Task: estimate the SevenNet-l3i5+D3(BJ) (machine-learned potential) result for a neutral K vacancy in KNbO3 [Amm2] (30-atom cell, from the pure elements).
Answer: ΔEf 4.69 eV

Task: estimate the PET-OMat-S+D3(BJ) (machine-learned potential) result for a neutral Sb antisite on the Zn site (SbZn) in ZnMgGe2Sb4 [No. 82] (32-atom supercell, referenced to the pure elements).
Answer: ΔEf 1.33 eV